{"compound": "orthorhombic SrLi2Ag", "space_group": "Cmcm", "method": "HSE", "Hill-averaged shear modulus GH [GPa]": 7.66, "VRH-averaged elastic modulus E [GPa]": 20.19, "ν (Hill average)": 0.318, "longitudinal sound speed in the polycrystalline material [km/s]": 2.978, "S-wave velocity of the polycrystalline material [km/s]": 1.537, "Debye temperature from elastic constants [K]": 171.2}
{"compound": "orthorhombic Sc8AlInBi2N4", "space_group": "Imm2", "system": "+3% (001) biaxial strain, out-of-plane dimension fixed", "method": "PET-OMAD-S (machine-learned potential)", "elastic strain energy [meV per atom]": 21.00, "⟨σ∥⟩ (tension positive) [GPa]": 6.208}